tetragonal PdRh4Ta5 (P4/mmm, No. 123) by r2SCAN+SOC (remark: doubtful: it includes the strain energy of another functional's geometry) → formation energy -0.46 eV/atom
tetragonal KRbBrI(110) slab (P4/mmm, No. 123), 13.8 Å film by DFT-LDA → theoretical band gap 3.83 eV
Sc2ZnGa (P4/mmm), Pb substituting for Ga, 1 in 8 by PET-OMat-S (machine-learned potential) → substitution energy 0.78 eV
monoclinic BaH2Sn2O4 (P21/m, No. 11), point defect Pb_{Ba}, 1 in 4 by SOGGA11-X → theoretical widest gap near the Fermi level 4.333 eV, theoretical gap between filled and empty levels 4.333 eV
As14AuTe20 (R3) by optB88-vdW → theoretical gap between filled and empty levels 0.000 eV
orthorhombic Ag3Ti3Hf3HgMg2 (Cmm2, No. 35) by HISS+SOC → density of states within about 0.4 eV of the Fermi level 0.315 states/eV per atom, energy of mixing from MgHfTiAg and HgHfTiAg in the P4mm structure -26.41 meV/atom
tetragonal MnCu2SiSe4 (I-42m, No. 121), neutral point defect Li_{i}, 32-atom cell, from the pure elements by hybrid DFT (HSE06) (remark: doubtful: it includes the strain energy of another functional's geometry) → formation energy 0.36 eV
monoclinic Zn2Hg2STe3(010) slab (Cm, No. 8), 6.5 Å film by r2SCAN+D4 → electron affinity 3.88 eV